Calculated properties

We ran LAK ΔSCF on r²SCAN geometries on an O atom (neighbours Ga at 1.88 Å (which has 4 O), Zn at 1.93 Å (4 O), Zn at 2.00 Å (4 O), In at 2.39 Å (6 O)) in amorphous 4:1:1 indium-gallium-zinc oxide (quenched structure 7, no defects) (remark: not checked against measurements; a learned potential made the glass) and found that its O 1s binding energy relative to the average for oxygen in the defect-free film is 0.11 eV. We ran harmonic transition-state theory on rev-vdW-DF2 on the reaction H2O* → OH* + H* on Ir(111) precovered with 1.9 (MeCp) per nm² (1.61 nm² cell) (remark: this method missed its lab check on clean surfaces' barriers; any barrier to entering the layer is left out) and found that its log10 of the reactive sticking coefficient at 300 °C, neglecting site blocking by the layer is -4.5. When the Rh(NH2)F5 + NH3 → Rh(NH2)2F4 + HF protolysis transition state in the gas phase (doublet pathway) is calculated with ωB97X-D3(BJ), the length of the developing hydrogen–fluorine bond is 1.07 Å and the BO_Mayer(H–F) of the forming bond is 0.61. When the etch step (*N)3SiF + HF(g) + NH3(g) → (*N)2SiF2 + *NH + NH3(g) (HF breaking the Si-N back bond, with NH3 as the proton's relay) on amorphous Si3N4 with 4.3 F and 4.3 NH per nm² (at the Si that starts bonded to F at 1.58, N at 1.73, N at 1.77 and N at 1.80 Å, whose 1.80 Å bond breaks, 1.16 nm² cell) is calculated with HSE06-D3(BJ)//r²SCAN+rVV10 (remark: r2SCAN+rVV10 missed its lab check on barriers; a barrierless path may exist; a higher saddle may lie on the way; a lower path may exist; its edge-sharing tetrahedra may be unusually reactive; one patch of a glass that a learned potential made; one site of one small amorphous model; the saddle covers only a later part of the step; the saddle covers only part of the step; the surface is metastable, as it has a lower form), the reverse activation barrier with respect to the adsorbed final state is 3.44 eV. We ran PW6B95-D3(BJ)//ωB97X-D3(BJ) on the gas-phase ligand exchange NbH3Cp2 + AlCl3 → NbH2Cp2Cl + AlHCl2 (remark: not checked against measurements; the saddle lies below the separated products) and found that its Δ‡H at 298 K (singlet PES, referenced to separated reactants) is -15.0 kJ/mol. When a V_O–Cl complex near the interface of SiO2 with Si(001), model 2 (0.8 Å from interface 1 on the Si side) is calculated with HISS (remark: one site in one model; the passivant doesn't stay bonded at the defect; its rebonding leaves an atom further out short of a bond; its depth differs with its charge; not checked against measurements), the Cl binding energy at fixed charge state q = 0 (free-atom reference, positive = bound) is 1.48 eV. We ran r²SCAN+rVV10 on Ti(OiPr)4 adsorbed on hydroxylated rutile SnO2(110), with 4.7 terminal OH and 4.7 bridging OH per nm² (intact molecule, surface coverage 0.58 nm^-2) (remark: at best metastable, as a reacted form is lower in r2SCAN+rVV10) and found that its adsorbate net charge from Bader analysis is 0.06 e and its vacuum level shift upon adsorption is -0.56 eV. We ran TASK on r²SCAN geometries on AlAs (F-43m) with Sn on 6.25% of the Al sites (1.4×10²¹ cm⁻³) (periodic array of neutral dopants, at the undoped r2SCAN lattice, no spin-orbit coupling) (remark: the same calculation in HSE06 missed its lab check; its carriers are neither clearly free nor bound) and found that its computed Δ(EC − EV) on doping for the host-like band edges is -0.048 eV. When Sr on Zr's site in ZrSiO4 (I41/amd) is calculated with DD-RSH-CAM (remark: a charge may not be stable), the E_ZPL (electron capture, initial charge -1) is 6.10 eV, the E_rel (e⁻ capture at q = -1) is 1.49 eV, the average phonon energy for electron capture in charge state -1 is 80 meV, the lower-bound Huang-Rhys factor for capture of an electron by the defect with charge -1 is 18.6, the classical energy barrier to non-radiative electron capture by the defect in charge state -1 is 3.54 eV and the emission maximum assuming radiative electron capture by a center of charge -1 is 4.60 eV. We ran a mean-field microkinetic model on RPBE//rev-vdW-DF2 (worse than guessing on published processes) on thermal ALD of Ru on Ru(10-15) from Ru(Me-amd)2(CO)2, then O2, then H2 (doses: 10 Pa for 2 s then 100 Pa for 10 s then 100 Pa for 10 s, with 5 s purges, Me-amd: N,N'-dimethylacetamidinate) (remark: this model missed its lab check; every site acts as a step edge in the model; the precursor already loosens a ligand as it lands; the model has no sink for the precursor's carbon, so any that stays limits growth; etching; that may be false, as this functional puts deposition too far uphill; etching may be this functional's error) and found that its net number of Ru atoms deposited per unit area per cycle at 300 °C is -140 atoms/nm². When the reaction Ni(Me-amd)2* → Ni(CH3NC(CH3)NCH2)(Me-amd)* + H* on Al/Ni-terminated NiAl(110) precovered with 2.4 Me-amd per nm² (1.64 nm² cell, Me-amd: N,N'-dimethylacetamidinate) is calculated with harmonic transition-state theory on optB88-vdW//rev-vdW-DF2 (remark: the same calculation in rev-vdW-DF2 missed its lab check on clean surfaces' barriers; any barrier to entering the layer is left out; may be too fast, as any rise to the separated fragments isn't counted), the log10 of the reactive sticking coefficient at 300 °C, neglecting site blocking by the layer is -5.5. We ran optB88-vdW//PBE0-D3(BJ) on the gas-phase reaction CHCCHCCO → CHCCCCO + H and found that its enthalpy of reaction at 298 K is 317.7 kJ/mol. We ran r²SCAN with a full core hole on an O atom (neighbours Ga at 1.85 Å (which has 4 O), Zn at 2.02 Å (4 O), Zn at 2.07 Å (4 O), Zn at 2.15 Å (5 O)) in a-GaZnO (Ga:Zn = 1:2) (melt-quench model no. 3, without defects, 1 eV smearing, energy calibration from the experimental ZnO peak position) (remark: not checked against measurements; a learned potential made the glass) and found that its O K-edge σ_abs at peak 1 of 3 is 1.33 Mb, its maximum cross-section σ_max of O K-edge absorption peak 2 of 3 is 0.47 Mb and its maximum cross-section of the 3rd of 3 peaks in the O K-edge absorption spectrum is 0.42 Mb. We ran HSE06 on r²SCAN geometries on an O atom (bonded to 3 Ga; 3.32 Å from the defect) at an O vacancy (charge 0; the missing O was bonded to 4 Ga; nearest metals Ga at 1.5 Å, Ga at 2.0 Å, Ga at 2.3 Å, Ga at 2.4 Å and Ga at 3.3 Å) in a-InGaO (In:Ga = 1:5) (remark: such values missed their lab check; a learned potential made the glass; the sign means little, as η is near 1) and found that its NQCC C_Q for ¹⁷O is 5.40 MHz. When the band of the Si-O stretch of OH bonded to Si (the higher in wavenumber of 2 such; one mode per cell) at the reacting site before the step O-H* + O-HfCl3* → (O)2HfCl2* + HCl (earlier: HfCl4 binds at O-H and loses Cl as HCl) on amorphous SiO2 surface with 4.1 OH groups per nm² (A_cell = 1.5 nm²) is calculated with PBEsol (remark: not checked against measurements; one small patch, and a learned potential made the glass; rough, from few k-points), the IR intensity per cell summed over both in-plane directions is 210 km/mol. We ran DD-PBE0 on r²SCAN geometries on an interstitial nickel impurity in amorphous hydrogenated carbon (a-C:H, 36% H) (0 charge state, average over supercells) (remark: not checked against measurements; the glass is a bond-switching model; charge or spin leaves the guest in some cells; an electronic state is unsure; a lower path may be missing) and found that its energy barrier to migrate 10 Å from the most stable site is 2.55 eV.